crystal; space group; theory; result; experimental value
O1 Zr3; P6₃22; DFT-r2SCAN; "plasma frequency 2.4 eV; vF,rms 0.22 ×10⁶ m/s; sum of the spin-up and spin-down DOS at the Fermi energy 0.88 per eV per atom; electron–phonon coupling constant λ 0.75; transport electron-phonon coupling constant 0.77; phonon energy ħω where cumulative λtr(ω) reaches λtr/2 18 meV"; -
YHg3; P63/mmc; DFT-r2SCAN; "plasma frequency 5.2 eV; vF,rms 0.73 ×10⁶ m/s; ħω_ln 6.5 meV; coupling-weighted RMS phonon energy 8.6 meV; λ⟨ω²⟩ 45 meV²; energy below which phonons contribute 50% of the EPC constant λ 6.3 meV"; -
Ca2Zn6Ge3; P-62m; DFT-r2SCAN; "plasma frequency 3.1 eV; vF,rms 0.60 ×10⁶ m/s; sum of the spin-up and spin-down DOS at the Fermi energy 0.19 per eV per atom; electron–phonon coupling constant λ 0.44; transport electron-phonon coupling constant 0.48; phonon energy ħω where cumulative λtr(ω) reaches λtr/2 10 meV"; -
HfTiN2; R-3m; PBEsol + SOC; "plasma frequency 7.2 eV; vF,rms 0.74 ×10⁶ m/s; sum of the spin-up and spin-down DOS at the Fermi energy 0.38 per eV per atom; electron–phonon coupling constant λ 0.69; transport electron-phonon coupling constant 0.91; phonon energy ħω where cumulative λtr(ω) reaches λtr/2 27 meV"; -
Ni2TaAl; Fm-3m; DFT-r2SCAN; "plasma frequency 4.2 eV; vF,rms 0.42 ×10⁶ m/s; ħω_ln 8.6 meV; coupling-weighted RMS phonon energy 12 meV; λ⟨ω²⟩ 120 meV²; energy below which phonons contribute 50% of the EPC constant λ 8.0 meV"; -
hcp Ag; P63/mmc; DFT-r2SCAN; "plasma frequency 9.3 eV; vF,rms 1.46 ×10⁶ m/s; sum of the spin-up and spin-down DOS at the Fermi energy 0.26 per eV per atom; electron–phonon coupling constant λ 0.15; transport electron-phonon coupling constant 0.14; phonon energy ħω where cumulative λtr(ω) reaches λtr/2 12 meV"; Ag (Fm-3m): plasma energy = 9.1 eV (Drude model parameter), electron–phonon coupling constant = 0.13 (recommended thermodynamic lambda)
Zr2Ga; I4/mcm; DFT-r2SCAN; "plasma frequency 4.1 eV; vF,rms 0.40 ×10⁶ m/s; sum of the spin-up and spin-down DOS at the Fermi energy 0.82 per eV per atom; electron–phonon coupling constant λ 0.54; transport electron-phonon coupling constant 0.56; phonon energy ħω where cumulative λtr(ω) reaches λtr/2 16 meV"; -
Ga3 Os1 Tb1; Pm-3m; DFT-r2SCAN; "plasma frequency 3.6 eV; vF,rms 0.45 ×10⁶ m/s; ħω_ln 13 meV; coupling-weighted RMS phonon energy 15 meV; λ⟨ω²⟩ 120 meV²; energy below which phonons contribute 50% of the EPC constant λ 14 meV"; -
B2 Rh2 Sr1; Fddd; DFT-r2SCAN; "plasma frequency 2.3 eV; vF,rms 0.43 ×10⁶ m/s; ħω_ln 27 meV; coupling-weighted RMS phonon energy 39 meV; λ⟨ω²⟩ 310 meV²; energy below which phonons contribute 50% of the EPC constant λ 28 meV"; -
C1 Sn1 Y3; Pm-3m; PBEsol + SOC; "plasma frequency 3.1 eV; vF,rms 0.45 ×10⁶ m/s; sum of the spin-up and spin-down DOS at the Fermi energy 0.41 per eV per atom; electron–phonon coupling constant λ 0.22; transport electron-phonon coupling constant 0.25; phonon energy ħω where cumulative λtr(ω) reaches λtr/2 18 meV"; -
HfAu3; Pmmn; PBEsol + SOC; "plasma frequency 4.4 eV; vF,rms 0.58 ×10⁶ m/s; sum of the spin-up and spin-down DOS at the Fermi energy 0.39 per eV per atom; electron–phonon coupling constant λ 0.36; transport electron-phonon coupling constant 0.38; phonon energy ħω where cumulative λtr(ω) reaches λtr/2 9.2 meV"; -
Ir1 Ni1 Ti1 Zn1; I-4m2; PBEsol + SOC; "plasma frequency along the a axis 2.4 eV; plasma energy along the c axis 7.1 eV"; -
As2 Ca1 Ru2; I4/mmm; DFT-r2SCAN; "plasma frequency along the a axis 3.4 eV; plasma energy along the c axis 4.5 eV"; -
C1 N1 Ti6; P-31c; DFT-r2SCAN; "plasma frequency 1.8 eV; vF,rms 0.14 ×10⁶ m/s; sum of the spin-up and spin-down DOS at the Fermi energy 0.86 per eV per atom; electron–phonon coupling constant λ 0.84; transport electron-phonon coupling constant 0.82; phonon energy ħω where cumulative λtr(ω) reaches λtr/2 23 meV"; -
H2 Ni2 Th1; P6/mmm; PBEsol + SOC; "plasma frequency along the a axis 4.4 eV; plasma energy along the c axis 6.2 eV"; -
Ag1 Cu7; P4/mmm; DFT-r2SCAN; "plasma frequency 8.7 eV; vF,rms 1.12 ×10⁶ m/s; sum of the spin-up and spin-down DOS at the Fermi energy 0.28 per eV per atom; electron–phonon coupling constant λ 0.15; transport electron-phonon coupling constant 0.15; phonon energy ħω where cumulative λtr(ω) reaches λtr/2 17 meV"; -
Ni3B; Pnma; DFT-r2SCAN; "plasma frequency 3.6 eV; vF,rms 0.27 ×10⁶ m/s; ħω_ln 23 meV; coupling-weighted RMS phonon energy 31 meV; λ⟨ω²⟩ 190 meV²; energy below which phonons contribute 50% of the EPC constant λ 22 meV"; -
C15 LaRh2; Fd-3m; DFT-r2SCAN; "plasma frequency 3.7 eV; vF,rms 0.48 ×10⁶ m/s; sum of the spin-up and spin-down DOS at the Fermi energy 0.42 per eV per atom; electron–phonon coupling constant λ 0.31; transport electron-phonon coupling constant 0.32; phonon energy ħω where cumulative λtr(ω) reaches λtr/2 13 meV"; -
La3 Sn1 Te2; Immm; PBEsol + SOC; "plasma frequency 3.1 eV; vF,rms 0.55 ×10⁶ m/s; ħω_ln 12 meV; coupling-weighted RMS phonon energy 13 meV; λ⟨ω²⟩ 37 meV²; energy below which phonons contribute 50% of the EPC constant λ 14 meV"; -
Heusler Ni₂ZrAl; -; DFT-r2SCAN; "plasma frequency 4.5 eV; vF,rms 0.38 ×10⁶ m/s; sum of the spin-up and spin-down DOS at the Fermi energy 0.76 per eV per atom; electron–phonon coupling constant λ 1.04; transport electron-phonon coupling constant 1.07; phonon energy ħω where cumulative λtr(ω) reaches λtr/2 8.1 meV"; -
Hf5 Sb3 Zn1; P6₃/mcm; PBEsol + SOC; "plasma frequency 2.2 eV; vF,rms 0.30 ×10⁶ m/s; ħω_ln 12 meV; coupling-weighted RMS phonon energy 14 meV; λ⟨ω²⟩ 55 meV²; energy below which phonons contribute 50% of the EPC constant λ 12 meV"; -
Al2 Ba3 Sn2; Immm; PBEsol + SOC; "plasma frequency 2.1 eV; vF,rms 0.37 ×10⁶ m/s; ħω_ln 11 meV; coupling-weighted RMS phonon energy 14 meV; λ⟨ω²⟩ 64 meV²; energy below which phonons contribute 50% of the EPC constant λ 11 meV"; -
Sc1 Zn2; P6₃/mmc; DFT-r2SCAN; "plasma frequency 3.3 eV; vF,rms 0.29 ×10⁶ m/s; sum of the spin-up and spin-down DOS at the Fermi energy 0.80 per eV per atom; electron–phonon coupling constant λ 0.46; transport electron-phonon coupling constant 0.47; phonon energy ħω where cumulative λtr(ω) reaches λtr/2 18 meV"; -
CsCl-type LaIn; -; DFT-r2SCAN; "plasma frequency 3.2 eV; vF,rms 0.54 ×10⁶ m/s; sum of the spin-up and spin-down DOS at the Fermi energy 0.42 per eV per atom; electron–phonon coupling constant λ 0.25; transport electron-phonon coupling constant 0.40; phonon energy ħω where cumulative λtr(ω) reaches λtr/2 4.2 meV"; -